First-principles data

GaOI [Pca21] by vdW-DF3-opt2 -> calculated smallest direct gap 0.64 eV
Nd2TiO2S3 [C2/m] by r²SCAN (remark: 4f levels left out) -> calculated smallest direct gap 0.70 eV
BiOF [R-3m] by r²SCAN -> calculated smallest direct gap 3.68 eV; vs experiment: BiOF (P4/nmm): band gap 3.6 eV (approximate value)
BaCO3 [R3m] by HSE -> calculated smallest direct gap 6.77 eV
HSbSrZn [P3m1] by HSE -> calculated smallest direct gap 2.32 eV
bismuth chloride [R32] by HSE -> calculated smallest direct gap 3.26 eV
F3Ge [P21] by PBE0 -> calculated smallest direct gap 6.30 eV, D_calc 3.32 g/cm^3
Al2Be2S5 [C2] by HSE -> calculated smallest direct gap 4.21 eV
rubidium niobate [R3m] by r²SCAN+rVV10 -> calculated smallest direct gap 3.72 eV
CsO6VW [P41] by r²SCAN -> calculated smallest direct gap 2.86 eV
B2S4Sr [Cc] by HSE -> calculated smallest direct gap 3.33 eV
CuNa3O2 [Ibam] by HSE -> calculated smallest direct gap 2.70 eV
lithium hexafluorostannate [P-31m] by HSE -> calculated smallest direct gap 7.89 eV, D_calc 4.19 g/cm^3, decomposition energy (negative if stable) -40 meV/atom
GeH4N2 [Pbcn] by HSE -> calculated smallest direct gap 1.92 eV
ClFGe [P21/c] by HSE -> calculated smallest direct gap 4.74 eV
AgScTe2 [P3m1] by HSE06+D3 -> calculated smallest direct gap 1.66 eV, D_calc 6.13 g/cm^3, decomposition energy (negative if stable) 73 meV/atom
Rb2(N3)Br [I4/mmm] by HSE -> calculated smallest direct gap 5.60 eV
IOF3 [P212121] by HSE -> calculated smallest direct gap 4.92 eV
calcium scandate [Fd-3m] by HSE -> calculated smallest direct gap 5.80 eV
KNa2O4V [I-42m] by HSE -> calculated smallest direct gap 5.55 eV
thortveitite-type calcium pyroarsenate by HSE -> calculated smallest direct gap 5.71 eV
α-yttrium fluorosulfide [P4/nmm] by r²SCAN -> calculated smallest direct gap 1.77 eV
Ba4Cl3I3O [P63mc] by r²SCAN+rVV10 -> calculated smallest direct gap 4.91 eV
F6O2PbU [R-3] by HSE -> calculated smallest direct gap 4.03 eV
H6NiSr2 [I4/mmm] by r²SCAN -> calculated smallest direct gap 0.41 eV
sodium peroxide [Pa-3] by r²SCAN+rVV10 -> calculated smallest direct gap 3.46 eV
KNbTeS [P63mc] by HSE -> calculated smallest direct gap 1.33 eV
CsF4La [P4/mmm] by HSE -> calculated smallest direct gap 8.15 eV
BFO3Zr [Pmma] by HSE -> calculated smallest direct gap 5.56 eV, D_calc 3.44 g/cm^3, decomposition energy (negative if stable) 9 meV/atom
silver titanate [C2/m] by HSE -> calculated smallest direct gap 2.44 eV
Mg2N4WZn [Pmn21] by HSE -> calculated smallest direct gap 4.45 eV, calculated band gap with SOC 4.33 eV
Au2BrCl [Pmma] by HSE -> calculated smallest direct gap 2.72 eV